Calculated properties

Q: What does HISS give for one Cl atom replacing one O atom in amorphous In-Ga oxide (In:Ga atomic ratio 3:1) (site: O, original bonds: O–In 2.06 Å, O–In 2.07 Å, O–In 2.10 Å) (remark: a learned potential made the glass; not checked against measurements; one site in one model)?
A: The ΔE$_{rxn}$ of O vacancy filling (½Cl$_2$ reference, charge 0 → +1, E$_F$ = E$_C$, negative when favored) is -1.97 eV and the ΔE$_{rxn}$ of O vacancy filling (½Cl$_2$ reference, charge +2 → +1, E$_F$ = E$_C$, negative when favored) is -1.90 eV.

Task: estimate the LAK on r²SCAN geometries result for a Ga atom (bonded to 5 O; 2.16 Å from the defect) at an O vacancy holding one H (charge +1; as H on metal; the missing O was bonded to 1 In and 2 Ga; nearest metals Ga at 1.8 Å, Ga at 2.2 Å, In at 2.5 Å, Ga at 2.8 Å and In at 3.6 Å) in amorphous In-Ga oxide (In:Ga = 1:1) (remark: such values missed their lab check; a learned potential made the glass).
Answer: gallium-71 quadrupolar coupling C_Q 28.5 MHz

Task: estimate the r²SCAN+rVV10 result for the surface of amorphous InGaZnO$_4$, initially clean, with HBr adsorbed at an areal density of 12.0 nm⁻² (periodic surface cell, 1.16 nm² in area) (remark: a rebuilt layer, which a real surface needn't reach; one patch of a glass that a learned potential made).
Answer: avg. Bader partial charge prior to modification, surface Ga binding 1 added Br 1.91 e, Q$_{Bader}$ (mean, after modification) of surface Ga bonded to 1 added Br 1.86 e, pre-modification average Ga–O back-bond distance (bonds that remain unbroken) at surface Ga sites that bind 1 added Br 1.874 Å and mean d(Ga–O) of intact back bonds, post-modification, surface Ga with 1 added Br 1.884 Å

Q: What does ωB97X-D3(BJ) give for gaseous SiH(NHMe)⁻ (doublet, anion of: hydrido(methylamido)silicon) (remark: more diffuse functions might bind the anion more; the ion is at best metastable)?
A: The Hirshfeld charge q(Si) is -0.50 e, the partial charge (Hirshfeld) of the lone H on central Si is -0.16 e, the Hirshfeld charge on the methylamido ligand is -0.34 e, the Hirshfeld spin population ρ$_{spin}$(Si) is 0.81, the Hirshfeld spin population on the terminal H atom bonded to the central Si is 0.04 and the Hirshfeld spin population on the methylamido ligand is 0.15.

Task: estimate the RPBE//rev-vdW-DF2 result for CH$_2$CO on Ir(111) (remark: the same calculation in rev-vdW-DF2 missed its lab check on binding energies).
Answer: adsorption free energy in the harmonic approximation at 200 °C and 10 Pa 0.54 eV, adsorption free energy in the harmonic approximation at 300 °C and 10 Pa 0.82 eV and adsorption free energy in the harmonic approximation at 400 °C and 10 Pa 1.10 eV

Task: estimate the transition-state theory on optB88-vdW//r²SCAN+rVV10 result for the reaction C4H9S* → C4H8 + S* + H* at a full inhibitor layer of butanethiol (bound by BuSH + OH* → C4H9S* + H2O; 2.7 per nm²) on amorphous TiO$_2$ surface bearing 4.1 OH groups per nm² (1.46 nm² of surface per supercell) (remark: r2SCAN+rVV10 missed its lab check on layers' densities and losses; one patch of a glass that a learned potential made; with estimated vibrations).
Answer: log10 k$_{fwd}$ (k$_{fwd}$ in s⁻¹) at 250 °C -5.4

Q: What does one-shot HSE06 on r²SCAN+rVV10 orbitals and geometries give for a (11$\bar{2}$0) slab in vacuum with 10 cation layers cleaved from bulk wurtzite ZnO (space group P6_3mc) (2 H$_2$O adsorbed on each surface per 29 Å² cell) (remark: not checked against measurements; sensitive to the arrangement of H; the k-mesh can miss a band edge)?
A: The electron affinity (EA) from the bulk conduction band minimum, higher-vacuum-level face is 4.18 eV and the EA (bulk band edge, lower-vacuum-level surface) is 4.15 eV.

Q: What does rev-vdW-DF2//r²SCAN+rVV10 give for the etch step *Ru + *O → RuO(g) (the Ru is an adatom, and takes O from the terrace) on Ru(0001) with 1.0 O per nm² on its terrace (1.01 nm² cell) (remark: not checked against measurements; its electronic state is in doubt; the open-shell product is less sure)?
A: The overall barrier height with desorption, max(E$_j$ − E$_i$) for state j after state i is 5.57 eV.

Task: estimate the PBE0-D3(BJ)//ωB97X-D3(BJ) result for dissociative electron attachment to gas-phase MoF$_2$(NH$_2$) producing MoF$_2$⁻ and NH$_2$ (remark: not checked against measurements; a ground state's spin is unsure).
Answer: thermochemical threshold at 0 K 2.32 eV

Task: estimate the LC-ωPBE + transition-state theory with a kT/h prefactor result for an N dangling bond (backed by two Si) near the interface of nitrided SiO2 on Si0.75Ge0.25(110) strained to Si (0.3 Å into the amorphous SiO2 from interface 2, total charge 0, reaction: N• + H2 → N-H + H) (remark: one path at one site in one model; the released atom ends up bonded, not free; the reactants have a lower arrangement; not checked against measurements).
Answer: base-10 logarithm of the zero-point-corrected forward rate in s⁻¹ at 125 °C 7.6 and base-10 logarithm of the zero-point-corrected forward rate in s⁻¹ at 400 °C 10.0

Task: estimate the scalar-relativistic r²SCAN result for an isolated pair of neutral Mn and Rb atoms (lowest electronic state found, spin-unrestricted).
Answer: twice the total spin projection (2S_z) at 0.6 Å 0.00, twice the total spin projection (2S_z) at 0.7 Å 0.00, twice the total spin projection (2S_z) at 0.8 Å 0.00, twice the total spin projection (2S_z) at 0.9 Å 0.00, twice the total spin projection (2S_z) at 1 Å 2 and twice the total spin projection (2S_z) at 1.1 Å 2

Q: What does r²SCAN+rVV10+SOC give for substitutional Os on the Mo site in freestanding 2H-MoS$_2$ monolayer (remark: such values missed their lab check)?
A: The double donor level (+2/+1) above E$_v$ is -0.07 eV, the double donor level (+2/+1) below E$_c$ is 1.80 eV, the (+2/+1) charge transition level relative to the vacuum level is -6.19 eV, the donor level (+1/0) above E$_v$ is 0.78 eV, the donor level (+1/0) below E$_c$ is 0.95 eV and the (+1/0) charge transition level relative to the vacuum level is -5.34 eV.

Task: estimate the r²SCAN+rVV10 result for Sc-substituted wurtzite GaN (58.3% cation-site substitution) (no applied stress, one SQS realization with cell contents Sc$_{28}$Ga$_{20}$N$_{48}$, uniformly poled (one domain)) (remark: this method missed its lab check; uncertain, as one strain is very soft).
Answer: piezoelectric coefficient d$_{33}$ 142.5 pm/V, piezoelectric coefficient d$_{31}$ -46.0 pm/V and piezoelectric coefficient d$_{15}$ -1.1 pm/V

Task: estimate the r²SCAN on r²SCAN+rVV10 geometries result for one NH3 molecule in amorphous Si$_{36}$F$_8$O$_{68}$ representing fluorosilicate glass (SiOF) with 7 at.% F (energetically preferred site in one glass model, centered 2.16 Å from the nearest atom of the unperturbed network, closest approach H–F at 2.01 Å) (remark: not checked against measurements; the glass is a bond-switching model).
Answer: binding energy of the dissolved species in the host (free gas as zero, negative if bound) -0.24 eV

Q: What does r²SCAN+rVV10 give for the ligand transfer F* + Hacac → acac* + HF, which hands acac to a top Sc atom (originally bonded to 5 F) on 5-fold site on the ScF$_3$(100) surface (periodic surface cell, 1.62 nm² in area)?
A: The oxygen-scandium distance in the transition-state geometry, for the bond that forms is 2.06 Å, the hydrogen-fluorine distance in the transition-state geometry, for the bond that forms is 1.13 Å, the interatomic H-O distance in the activated complex (bond cleaved by the reaction) is 1.21 Å, the interatomic F-Sc distance in the activated complex (bond cleaved by the reaction) is 2.16 Å and the lower bound on the imaginary-mode wavenumber of the transition state is 252 1/cm.

Task: estimate the HSE06 ΔSCF on r²SCAN+rVV10 geometries result for an O atom (in Cl3MoO; bonded to Mo) of the adsorbed product of the step O-H* + MoOCl4 → O-MoOCl3* + HCl on α-Al$_2$O$_3$ (0001) (hydroxylated, bridging OH: 15.3 nm⁻²) (adsorbed at a surface density of 0.73 × 10¹⁴ per cm²) (remark: its lab check passed, but had no case like this; the product may have lower forms; less sure, as electrons probably drifted into a level that the hole pulls down).
Answer: O 1s core-level binding energy (CLBE, from the surface's pre-adsorption vacuum level, aligned to one measured peak) 535.18 eV and O 1s core-level shift with respect to the substrate line 1.03 eV

Q: What does DFT-PBEsol give for NaCl-type ZnO with Sr substituting 16.7% of the cations (stress-free, Zn$_{40}$Sr$_8$O$_{48}$ SQS supercell, one configuration) (remark: the same calculation in HSE06 missed its lab check)?
A: The computed band gap (counting any defect levels) is 1.20 eV.

Q: What does PBE0-D3(BJ) on r²SCAN+rVV10 geometries give for one H2 molecule in a-HfO$_2$ (at one cell's limiting aperture, a ring window of 5 Hf and 5 O atoms, centered 0.88 Å from the closest atom of the undeformed glass, nearest contact H–O 1.74 Å) (remark: not checked against measurements; a learned potential made the glass; bonds of the glass change; for the intact gas, which may also react with the glass)?
A: The overall permeation barrier along the optimal minimum-energy path (MEP) through the glass, referenced to the isolated gas species is 1.10 eV and the diffusion barrier (highest point on the lowest-barrier path through the glass, relative to the lowest-energy site) is 0.97 eV.

Q: What does r²SCAN+rVV10 give for isopropoxodimethylaluminium adsorbed on pristine (100) surface of TiN (1.16 nm² of surface per supercell)?
A: The Δμ per cell on adsorption (positive for positive end outward) is 0.03 e Å, the ΔΦ$_{ads}$ is -0.08 eV, the ΔZPE for adsorption is 0.05 eV and the harmonic entropy change of adsorption, ΔS$_{ads}$(250 °C, 1 bar) is -236 J/(mol K).

Task: estimate the HSE06 (relaxed in HSE06) result for N occupying the oxygen site in amorphous 1:1:2 In-Ga-Zn oxide (where the removed O had bonds to Zn (1.98 and 2.13 Å) and In (2.11 and 2.21 Å)) (remark: a learned potential made the glass; not checked against measurements, and a related check on crystals missed; one site in one model).
Answer: ΔE$_{rxn}$ of O vacancy filling (½N$_2$ reference, charge +2 → -1, E$_F$ = E$_C$, negative when favored) -0.70 eV

Q: What does HISS give for a Ge DB (Ge_2Si back-bonded) near SiO$_2$/relaxed Si$_{0.25}$Ge$_{0.75}$(001) (0.5 Å into the Si0.25Ge0.75 from interface 2, total charge 0, reaction: Ge• + H2 → Ge-H + H) (remark: one path at one site in one model; the released atom ends up bonded, not free; more than one step, with one saddle converged; the same calculation in HSE06 missed its lab check)?
A: The ΔE$_{TS}$ vs. DB⁰ + H$_2$(g) is 1.35 eV.

Task: estimate the DFT-r2SCAN result for a Zn atom (bonded to 4 O; 3.98 Å from the defect) (the lower in coupling of 2 such) at interstitial H (charge +1; as a hydroxyl; nearest metals Zn at 2.3 Å, In at 2.6 Å, In at 2.8 Å, In at 2.9 Å and Zn at 3.2 Å) in amorphous In-Zn-O with In:Zn = 1:2 (remark: such values missed their lab check; a learned potential made the glass; the sign means little, as η is near 1).
Answer: ⁶⁷Zn quadrupolar coupling constant C_Q 21.8 MHz and asymmetry parameter of the nuclear quadrupole interaction 0.93

Task: estimate the scalar-relativistic CCSD(T) result for the Nb–Lu pair (neutral atoms, isolated) (head-on impact, CM-frame energies, lowest electronic state obtained) (remark: not checked against measurements; less sure, as one determinant describes the pair poorly).
Answer: distance of closest approach at 1 eV 1.889 Å, distance of closest approach at 3 eV 1.793 Å and distance of closest approach at 10 eV 1.615 Å

Task: estimate the DFT-HSE06 result for K at the In position in InAl$_7$N$_8$ (Cm) (ordered phase of the alloy).
Answer: E$_{ZPL}$ (electron capture, initial charge -1) 2.21 eV, lattice relaxation energy for electron capture by the -1 charge state 0.85 eV, avg. phonon energy (e⁻ capture at q = -1) 70 meV, lower limit of the Huang-Rhys parameter for electron capture at q = -1 12.1, classical barrier height E$_b$ for radiationless electron capture at defect charge -1 0.55 eV and peak emission energy E$_{em}$ for electron capture at charge -1 (if radiative) 1.37 eV